DFT results

Calculations on the O 1s photoelectron line of Cu2 O7 V2 (Fdd2, no. 43) with HSE yield a binding energy from the valence band top of 526.83 eV.

Calculations on the Sn 3d5/2 core level of Ruddlesden-Popper Ba2SnO4 (I4/mmm) with HSE yield a binding energy from the valence band top of 480.77 eV.

With r²SCAN, we obtain for the Y 3d photoelectron line of O6 Rh1 Sr3 Y1 (R-3c, no. 167) (reference: yttrium, in space group 194) a binding energy from the valence band top of 155.53 eV, a binding energy shift of -0.27 eV, an initial state part of the shift of -2.40 eV and a screening part of the shift of 2.13 eV.

Calculations on the In 3d photoelectron line of Ga1 In1 O7 Zn4 (P6_3/mmc, no. 194) (reference: indium, in space group 139) with r²SCAN yield a binding energy from the valence band top of 442.87 eV, a binding energy shift of -1.03 eV, an initial state part of the shift of -2.78 eV and a screening part of the shift of 1.75 eV.

Calculations on the Fe 2p core level of BaFe2S3 (Pm) (reference: LaFePO, in space group 129) with r²SCAN yield a binding energy from the valence band top of 707.58 eV, a binding energy shift of 0.78 eV, an initial state part of the shift of 0.24 eV and a screening part of the shift of 0.54 eV.

With HSE, we obtain for the Te 3d5/2 photoelectron line of Pb3 Sn1 Te4 (P4/mmm, no. 123) a binding energy from the valence band top of 569.29 eV.

With HSE, we obtain for the W 4f7/2 photoelectron line of α-La2W2O9 a binding energy from the valence band top of 32.35 eV.

Calculations on the Ba 3d photoelectron line of ferroelectric BaAl2O4 (reference: barium, in space group 229) with r²SCAN yield a binding energy from the valence band top of 778.34 eV, a binding energy shift of -2.16 eV, an initial state part of the shift of -4.47 eV and a screening part of the shift of 2.31 eV.